Computed values

HSE03 gives a neutral Ge vacancy (next to 6 Zr) in ZrHfCGe [P-6m2] (calculated in a cell of 32 atoms) a density of states within about 0.4 eV of the Fermi level of 0.367 states/eV per atom.
SCAN predicts that AgAu2Y3CdMg2 [Amm2] has a calculated band gap of 0.00 eV.
BEEF-vdW gives RuNb3Ta5 [Imm2] (remark: doubtful: it includes the strain energy of another functional's geometry) an energy of mixing from Ta8Ru and Nb8Ru in the I4/mmm structure of 5.316 meV/atom.
HSE predicts that a neutral Cu interstitial in Al5In3P6Sb2 [Cm] (calculated in a cell of 48 atoms) (remark: doubtful: a label or description may not fit the structure that was computed) has a density of states within about 0.4 eV of the Fermi level of 0.049 states/eV per atom.
r2SCAN+D3(BJ) gives Al2BiTiO6 [R3] (remark: doubtful: the run may have ended in a false, metastable or unconverged electronic or spin state) a density of states within about 0.4 eV of the Fermi level of 0.275 states/eV per atom.
mBEEF predicts that Sb at the Si position (site 2 of 5) in Mo2W3Si10 [I4/mmm] (doped with 10% antimony) has a density of states within about 0.4 eV of the Fermi level of 0.207 states/eV per atom.
GGA-PBEsol gives Sc2CuSe [Cmcm] a lowest optical phonon at the zone centre (negative if imaginary) of 73.32 cm⁻¹.
BEEF-vdW gives a (1 1 1)-oriented surface of Ga6NiLa2 [Fm-3m] (d_slab = 10.2 Å) a work function of 3.94 eV.
MACE-MPA-0 (machine-learned potential) gives FeCoNi5Pt [Immm] a transverse speed of sound in a polycrystal of 3.162 km/s and an elastic Debye temperature of 461.4 K.
r²SCAN predicts that Al at the Zn position (11-fold site) in Zn4AuIr2 [Cmmm] (1 of 16 replaced) has a density of states within about 0.4 eV of the Fermi level of 0.255 states/eV per atom.
r²SCAN predicts that a (1 1 0)-oriented surface of Ir4Mg [I4/m] (d_slab = 4.3 Å) has a surface energy of 2.72 J/m².
PET-MAD-S 1.6 (machine-learned potential) predicts that the (100) surface of Sc2Ti2Ge2N [I4/mmm] (4.0 Å film) has a surface energy of 1.67 J/m².
GGA-PBEsol gives As at the P position (site 1 of 3) in W2P3 [C2/m] (1 of 18 replaced) a density of states within about 0.4 eV of the Fermi level of 0.358 states/eV per atom.
HSE predicts that Sn6Cu3AuCo2 [P312] has a density of states within about 0.4 eV of the Fermi level of 0.324 states/eV per atom.
r2SCAN+SOC predicts that In at the Si position (next to 4 Mo, 1 Si and 4 Ti) in Mo3Ti2Si4 [P21/c] (1 of 16 replaced) (remark: doubtful: it includes the strain energy of another functional's geometry) has a substitution energy of 2.06 eV.
GGA-PBEsol gives a (11-20)-oriented surface of Ni5Fe3 [R3m] (d_slab = 3.7 Å) a work function of 4.42 eV.